* hydroxylated α-cristobalite SiO2(101) (single silanols, 4.9 OH/nm²), reaction O-Zr(NEtMe)3* + N2H4 → O-Zr(NEtMe)2(NHNH2)* + HNEtMe (co-reactant's ligand exchange; following O-H* + Zr(NEtMe)4 → O-Zr(NEtMe)3* + HNEtMe; the grafted Zr is bonded to one O and one OH of the surface), slab area 1.63 nm² per cell: r²SCAN+rVV10 (remark: not checked against measurements; other bonds change too) reaction energy with reactants and products at infinite separation -1.44 eV, pre-desorption reaction energy E_rxn (vs. separated reactants) -1.38 eV
* a-In–Ga–Zn–O with cation ratio In:Ga:Zn = 3:1:2, O atom (bonded to 3 In and 1 Ga; 3.31 Å from the defect) at an O vacancy holding two H (charge 0; as two H on metals; the missing O was bonded to 1 In and 2 Zn; nearest metals Zn at 2.0 Å, In at 2.0 Å, Zn at 2.3 Å, In at 3.2 Å and Ga at 3.5 Å): HSE06 on r²SCAN geometries (remark: such values missed their lab check; a learned potential made the glass) ¹⁷O QCC (C_Q) -1.31 MHz
* ZrO2 + 3.12 at.% Zn (cation basis), orthorhombic Pbca, antipolar, with 1.56% of O sites empty to balance the dopant charge, coherent with the (111) plane of the polar phase at +2% biaxial strain, in its own most stable orientation, one SQS supercell (Zr31ZnO63): r2SCAN (remark: not checked against measurements) shortest lattice parameter of the pseudocubic cell 5.101 Å, intermediate-length cell edge in the pseudocubic setting 5.142 Å, largest of the three pseudocubic cell lengths 5.320 Å
* tantalum nitride (space group P-6m2), P_i defect, most stable site: P substituting for N with the N atom pushed out, P with 1 N and 6 Ta neighbours, N atoms relaxed off their lattice sites, PH3 as P source, H2 released: r²SCAN+rVV10 on rescaled r²SCAN geometries (remark: not checked against measurements; the small cell strains the interstitial, raising its energy) E_sol (no ZPE) 7.21 eV, E_sol incl. r2SCAN ZPE 7.06 eV